HSE06 predicts that the ordered LiBr0.5I0.5 (010) surface in #8 (film 6.5 angstroms in thickness) has a calculated smallest direct gap of 5.485 eV. GGA-PBEsol predicts that Pb3Sn2STe4 in #160 has a calculated smallest direct gap of 0.227 eV. HISS gives the ordered In0.6Ga0.4P0.6Sb0.4 (010) surface in #8 (film 8.4 angstroms in thickness) a calculated smallest direct gap of 2.003 eV. LDA predicts that the ordered Sn0.5Ge0.5O2 (001) surface in #12 (film 14.8 angstroms in thickness) has a calculated smallest direct gap of 2.325 eV. r²SCAN gives the (11-20) surface of CdInSbS in R3m (11.0 Å film) a calculated smallest direct gap of 1.183 eV. HSE06+D3 gives a sheet of CrS2 in R3m (3 layers) a calculated smallest direct gap of 1.408 eV. HISS gives the (001) surface of RaAg2SnSe4 in I222 (8.5 Å film) a calculated smallest direct gap of 2.356 eV. TASK gives a (110)-oriented surface of sodium oxide (NaO) in #64 (film 8.6 angstroms in thickness) (remark: doubtful: the cell, or its vacuum, may be too small for this result) a calculated smallest direct gap of 2.891 eV.